* Cu4HfTe4 (I-42m), holes: r²SCAN + spin-orbit coupling (remark: The undoped crystal's own electrons and holes change the coefficient by 10 μV/K or more up to 10¹⁸ per cm³ at 900 K, and the second set's often at heavier doping and lower temperature too. Those values hang on the gap, and on giving electrons and holes the same relaxation time. r2SCAN usually makes a gap too narrow. HSE06 gives these bands a gap of 1.88 eV) 600 K Seebeck coefficient when doped to 1e+18 carriers per cubic centimeter 651 uV/K, 600 K Seebeck coefficient when doped to 1e+19 carriers per cubic centimeter 454 uV/K, 600 K Seebeck coefficient when doped to 1e+20 carriers per cubic centimeter 269 uV/K, 600 K Seebeck coefficient when doped to 1e+21 carriers per cubic centimeter 127 uV/K
* hexagonal ErAgPb (P-62m, #189), n-type conduction: r²SCAN + spin-orbit coupling (remark: The undoped crystal's own electrons and holes change the coefficient by 10 μV/K or more up to 10²⁰ per cm³ at 300 K, up to 10²¹ at 600 K and up to 10²¹ at 900 K, and the second set's often at heavier doping and lower temperature too. Those values hang on the overlap, and on giving electrons and holes the same relaxation time. r2SCAN can close a real gap. In the DFT code and without spin-orbit coupling, HSE06 gives these bands no gap) 600 K Seebeck coefficient when doped to 1e+18 carriers per cubic centimeter -12 uV/K, 600 K Seebeck coefficient when doped to 1e+19 carriers per cubic centimeter -12 uV/K, 600 K Seebeck coefficient when doped to 1e+20 carriers per cubic centimeter -16 uV/K, 600 K Seebeck coefficient when doped to 1e+21 carriers per cubic centimeter -21 uV/K
* CaC2 (I4/mmm), electrons: HSE06 + spin-orbit coupling 600 K Seebeck coefficient when doped to 1e+18 carriers per cubic centimeter -558 uV/K, 600 K Seebeck coefficient when doped to 1e+19 carriers per cubic centimeter -361 uV/K, 600 K Seebeck coefficient when doped to 1e+20 carriers per cubic centimeter -175 uV/K, 600 K Seebeck coefficient when doped to 1e+21 carriers per cubic centimeter -50 uV/K
* CrW3O12 (P1), holes: HSE06 + spin-orbit coupling 600 K Seebeck coefficient when doped to 1e+18 carriers per cubic centimeter 814 uV/K, 600 K Seebeck coefficient when doped to 1e+19 carriers per cubic centimeter 616 uV/K, 600 K Seebeck coefficient when doped to 1e+20 carriers per cubic centimeter 419 uV/K, 600 K Seebeck coefficient when doped to 1e+21 carriers per cubic centimeter 231 uV/K
* hexagonal SrNb4O11 (P6_322, #182), positive charge carriers (holes): HSE06 + spin-orbit coupling 600 K Seebeck coefficient when doped to 1e+18 carriers per cubic centimeter 765 uV/K, 600 K Seebeck coefficient when doped to 1e+19 carriers per cubic centimeter 567 uV/K, 600 K Seebeck coefficient when doped to 1e+20 carriers per cubic centimeter 372 uV/K, 600 K Seebeck coefficient when doped to 1e+21 carriers per cubic centimeter 192 uV/K
* monoclinic Te3Se4 (C2/m, #12), positive charge carriers (holes): HSE06 + spin-orbit coupling 600 K Seebeck coefficient when doped to 1e+18 carriers per cubic centimeter 3 uV/K, 600 K Seebeck coefficient when doped to 1e+19 carriers per cubic centimeter 3 uV/K, 600 K Seebeck coefficient when doped to 1e+20 carriers per cubic centimeter 2 uV/K, 600 K Seebeck coefficient when doped to 1e+21 carriers per cubic centimeter -6 uV/K
* monoclinic Lu(OH)2Cl (P2_1/m, #11), n-type conduction: HSE06 + spin-orbit coupling 600 K Seebeck coefficient when doped to 1e+18 carriers per cubic centimeter -586 uV/K, 600 K Seebeck coefficient when doped to 1e+19 carriers per cubic centimeter -388 uV/K, 600 K Seebeck coefficient when doped to 1e+20 carriers per cubic centimeter -202 uV/K, 600 K Seebeck coefficient when doped to 1e+21 carriers per cubic centimeter -74 uV/K
* rhombohedral CsSbF6 (R-3, #148), positive charge carriers (holes): HSE06 + spin-orbit coupling (remark: The holes are so heavy that they may hop rather than move in bands, which the calculation assumes) 600 K Seebeck coefficient when doped to 1e+18 carriers per cubic centimeter 901 uV/K, 600 K Seebeck coefficient when doped to 1e+19 carriers per cubic centimeter 703 uV/K, 600 K Seebeck coefficient when doped to 1e+20 carriers per cubic centimeter 505 uV/K, 600 K Seebeck coefficient when doped to 1e+21 carriers per cubic centimeter 306 uV/K
* tetragonal Na3AuO2 (P4_2/mnm, #136), positive charge carriers (holes): HSE06 + spin-orbit coupling (remark: The holes are so heavy that they may hop rather than move in bands, which the calculation assumes) 600 K Seebeck coefficient when doped to 1e+18 carriers per cubic centimeter 766 uV/K, 600 K Seebeck coefficient when doped to 1e+19 carriers per cubic centimeter 567 uV/K, 600 K Seebeck coefficient when doped to 1e+20 carriers per cubic centimeter 369 uV/K, 600 K Seebeck coefficient when doped to 1e+21 carriers per cubic centimeter 175 uV/K
* ZnC4N6 (Pnma), holes: HSE06 + spin-orbit coupling (remark: The holes are so heavy that they may hop rather than move in bands, which the calculation assumes) 600 K Seebeck coefficient when doped to 1e+18 carriers per cubic centimeter 835 uV/K, 600 K Seebeck coefficient when doped to 1e+19 carriers per cubic centimeter 636 uV/K, 600 K Seebeck coefficient when doped to 1e+20 carriers per cubic centimeter 438 uV/K, 600 K Seebeck coefficient when doped to 1e+21 carriers per cubic centimeter 236 uV/K
* beta-Rb2C2O4, n-type conduction: HSE06 + spin-orbit coupling 600 K Seebeck coefficient when doped to 1e+18 carriers per cubic centimeter -635 uV/K, 600 K Seebeck coefficient when doped to 1e+19 carriers per cubic centimeter -437 uV/K, 600 K Seebeck coefficient when doped to 1e+20 carriers per cubic centimeter -245 uV/K, 600 K Seebeck coefficient when doped to 1e+21 carriers per cubic centimeter -92 uV/K
* orthorhombic In4SeS3 (Pmn2_1, #31), positive charge carriers (holes): r²SCAN + spin-orbit coupling (remark: The undoped crystal's own electrons and holes change the coefficient by 10 μV/K or more up to 10¹⁸ per cm³ at 900 K, and the second set's often at heavier doping and lower temperature too. Those values hang on the gap, and on giving electrons and holes the same relaxation time. r2SCAN usually makes a gap too narrow. HSE06 gives these bands a gap of 1.48 eV) 600 K Seebeck coefficient when doped to 1e+18 carriers per cubic centimeter 705 uV/K, 600 K Seebeck coefficient when doped to 1e+19 carriers per cubic centimeter 507 uV/K, 600 K Seebeck coefficient when doped to 1e+20 carriers per cubic centimeter 311 uV/K, 600 K Seebeck coefficient when doped to 1e+21 carriers per cubic centimeter 126 uV/K
* cubic Sr2AuAs (Fm-3m, #225), n-type conduction: HSE06 + spin-orbit coupling 600 K Seebeck coefficient when doped to 1e+18 carriers per cubic centimeter -603 uV/K, 600 K Seebeck coefficient when doped to 1e+19 carriers per cubic centimeter -412 uV/K, 600 K Seebeck coefficient when doped to 1e+20 carriers per cubic centimeter -224 uV/K, 600 K Seebeck coefficient when doped to 1e+21 carriers per cubic centimeter -86 uV/K
* La2Ag2O2TeSe (P4mm), holes: HSE06 + spin-orbit coupling 600 K Seebeck coefficient when doped to 1e+18 carriers per cubic centimeter 549 uV/K, 600 K Seebeck coefficient when doped to 1e+19 carriers per cubic centimeter 354 uV/K, 600 K Seebeck coefficient when doped to 1e+20 carriers per cubic centimeter 185 uV/K, 600 K Seebeck coefficient when doped to 1e+21 carriers per cubic centimeter 94 uV/K
* orthorhombic Ca2PN3 (Cmce, #64), n-type conduction: HSE06 + spin-orbit coupling 600 K Seebeck coefficient when doped to 1e+18 carriers per cubic centimeter -570 uV/K, 600 K Seebeck coefficient when doped to 1e+19 carriers per cubic centimeter -375 uV/K, 600 K Seebeck coefficient when doped to 1e+20 carriers per cubic centimeter -205 uV/K, 600 K Seebeck coefficient when doped to 1e+21 carriers per cubic centimeter -97 uV/K
* orthorhombic WMoS4 (Amm2, #38), positive charge carriers (holes): HSE06 + spin-orbit coupling 600 K Seebeck coefficient when doped to 1e+18 carriers per cubic centimeter 540 uV/K, 600 K Seebeck coefficient when doped to 1e+19 carriers per cubic centimeter 343 uV/K, 600 K Seebeck coefficient when doped to 1e+20 carriers per cubic centimeter 160 uV/K, 600 K Seebeck coefficient when doped to 1e+21 carriers per cubic centimeter 62 uV/K
* HfNb(PO4)3 (R3c), electrons: HSE06 + spin-orbit coupling 600 K Seebeck coefficient when doped to 1e+18 carriers per cubic centimeter -754 uV/K, 600 K Seebeck coefficient when doped to 1e+19 carriers per cubic centimeter -556 uV/K, 600 K Seebeck coefficient when doped to 1e+20 carriers per cubic centimeter -357 uV/K, 600 K Seebeck coefficient when doped to 1e+21 carriers per cubic centimeter -153 uV/K
* olivine-type LiMgAsO4, positive charge carriers (holes): r²SCAN + spin-orbit coupling 600 K Seebeck coefficient when doped to 1e+18 carriers per cubic centimeter 750 uV/K, 600 K Seebeck coefficient when doped to 1e+19 carriers per cubic centimeter 552 uV/K, 600 K Seebeck coefficient when doped to 1e+20 carriers per cubic centimeter 355 uV/K, 600 K Seebeck coefficient when doped to 1e+21 carriers per cubic centimeter 171 uV/K
* monoclinic Li3SbO4 (P2/c, #13), positive charge carriers (holes): HSE06 + spin-orbit coupling 600 K Seebeck coefficient when doped to 1e+18 carriers per cubic centimeter 818 uV/K, 600 K Seebeck coefficient when doped to 1e+19 carriers per cubic centimeter 619 uV/K, 600 K Seebeck coefficient when doped to 1e+20 carriers per cubic centimeter 422 uV/K, 600 K Seebeck coefficient when doped to 1e+21 carriers per cubic centimeter 232 uV/K
* Cu6TaNbS8 (P-4m2), electrons: r²SCAN + spin-orbit coupling 600 K Seebeck coefficient when doped to 1e+18 carriers per cubic centimeter -689 uV/K, 600 K Seebeck coefficient when doped to 1e+19 carriers per cubic centimeter -491 uV/K, 600 K Seebeck coefficient when doped to 1e+20 carriers per cubic centimeter -298 uV/K, 600 K Seebeck coefficient when doped to 1e+21 carriers per cubic centimeter -120 uV/K
* monoclinic CaHfGeO5 (C2/c, #15), positive charge carriers (holes): r²SCAN + spin-orbit coupling 600 K Seebeck coefficient when doped to 1e+18 carriers per cubic centimeter 761 uV/K, 600 K Seebeck coefficient when doped to 1e+19 carriers per cubic centimeter 563 uV/K, 600 K Seebeck coefficient when doped to 1e+20 carriers per cubic centimeter 365 uV/K, 600 K Seebeck coefficient when doped to 1e+21 carriers per cubic centimeter 171 uV/K
* monoclinic Sm2(CN2)3 (C2/m, #12), positive charge carriers (holes): DFT-HSE06 600 K Seebeck coefficient when doped to 1e+18 carriers per cubic centimeter 719 uV/K, 600 K Seebeck coefficient when doped to 1e+19 carriers per cubic centimeter 520 uV/K, 600 K Seebeck coefficient when doped to 1e+20 carriers per cubic centimeter 324 uV/K, 600 K Seebeck coefficient when doped to 1e+21 carriers per cubic centimeter 142 uV/K
* rhombohedral YInS2 (R3m, #160), positive charge carriers (holes): r²SCAN + spin-orbit coupling 600 K Seebeck coefficient when doped to 1e+18 carriers per cubic centimeter 465 uV/K, 600 K Seebeck coefficient when doped to 1e+19 carriers per cubic centimeter 271 uV/K, 600 K Seebeck coefficient when doped to 1e+20 carriers per cubic centimeter 106 uV/K
* tetragonal Ga2SbS4 (P4/nnc, #126), positive charge carriers (holes): HSE06 + spin-orbit coupling 600 K Seebeck coefficient when doped to 1e+18 carriers per cubic centimeter 722 uV/K, 600 K Seebeck coefficient when doped to 1e+19 carriers per cubic centimeter 524 uV/K, 600 K Seebeck coefficient when doped to 1e+20 carriers per cubic centimeter 326 uV/K, 600 K Seebeck coefficient when doped to 1e+21 carriers per cubic centimeter 136 uV/K
* rhombohedral SiP2Se6 (R3, #146), n-type conduction: r²SCAN + spin-orbit coupling 600 K Seebeck coefficient when doped to 1e+18 carriers per cubic centimeter -426 uV/K, 600 K Seebeck coefficient when doped to 1e+19 carriers per cubic centimeter -237 uV/K, 600 K Seebeck coefficient when doped to 1e+20 carriers per cubic centimeter -114 uV/K, 600 K Seebeck coefficient when doped to 1e+21 carriers per cubic centimeter -103 uV/K
* CaSnTeO6 (P312), holes: HSE06 + spin-orbit coupling (remark: The holes are so heavy that they may hop rather than move in bands, which the calculation assumes) 600 K Seebeck coefficient when doped to 1e+18 carriers per cubic centimeter 853 uV/K, 600 K Seebeck coefficient when doped to 1e+19 carriers per cubic centimeter 654 uV/K, 600 K Seebeck coefficient when doped to 1e+20 carriers per cubic centimeter 456 uV/K, 600 K Seebeck coefficient when doped to 1e+21 carriers per cubic centimeter 262 uV/K
* rhombohedral Cd4SeS3 (R3m, #160), positive charge carriers (holes): HSE06 + spin-orbit coupling 600 K Seebeck coefficient when doped to 1e+18 carriers per cubic centimeter 533 uV/K, 600 K Seebeck coefficient when doped to 1e+19 carriers per cubic centimeter 336 uV/K, 600 K Seebeck coefficient when doped to 1e+20 carriers per cubic centimeter 156 uV/K, 600 K Seebeck coefficient when doped to 1e+21 carriers per cubic centimeter 65 uV/K
* triclinic Bi2B8O15 (P-1, #2), positive charge carriers (holes): r²SCAN + spin-orbit coupling 600 K Seebeck coefficient when doped to 1e+18 carriers per cubic centimeter 625 uV/K, 600 K Seebeck coefficient when doped to 1e+19 carriers per cubic centimeter 427 uV/K, 600 K Seebeck coefficient when doped to 1e+20 carriers per cubic centimeter 231 uV/K, 600 K Seebeck coefficient when doped to 1e+21 carriers per cubic centimeter 76 uV/K
* triclinic Y4Zr3O12 (P-1, #2), n-type conduction: r²SCAN + spin-orbit coupling 600 K Seebeck coefficient when doped to 1e+18 carriers per cubic centimeter -685 uV/K, 600 K Seebeck coefficient when doped to 1e+19 carriers per cubic centimeter -487 uV/K, 600 K Seebeck coefficient when doped to 1e+20 carriers per cubic centimeter -292 uV/K, 600 K Seebeck coefficient when doped to 1e+21 carriers per cubic centimeter -116 uV/K
* cubic RbAlO2 (Fd-3m, #227), n-type conduction: HSE06 + spin-orbit coupling 600 K Seebeck coefficient when doped to 1e+18 carriers per cubic centimeter -462 uV/K, 600 K Seebeck coefficient when doped to 1e+19 carriers per cubic centimeter -268 uV/K, 600 K Seebeck coefficient when doped to 1e+20 carriers per cubic centimeter -102 uV/K
* rhombohedral Ca3(BO3)2 (R-3c, #167), positive charge carriers (holes): r²SCAN + spin-orbit coupling 600 K Seebeck coefficient when doped to 1e+18 carriers per cubic centimeter 740 uV/K, 600 K Seebeck coefficient when doped to 1e+19 carriers per cubic centimeter 542 uV/K, 600 K Seebeck coefficient when doped to 1e+20 carriers per cubic centimeter 344 uV/K, 600 K Seebeck coefficient when doped to 1e+21 carriers per cubic centimeter 154 uV/K
* rhombohedral CaAl2O(BO3)2 (R-3c, #167), positive charge carriers (holes): HSE06 + spin-orbit coupling (remark: The holes are so heavy that they may hop rather than move in bands, which the calculation assumes) 600 K Seebeck coefficient when doped to 1e+18 carriers per cubic centimeter 845 uV/K, 600 K Seebeck coefficient when doped to 1e+19 carriers per cubic centimeter 646 uV/K, 600 K Seebeck coefficient when doped to 1e+20 carriers per cubic centimeter 448 uV/K, 600 K Seebeck coefficient when doped to 1e+21 carriers per cubic centimeter 249 uV/K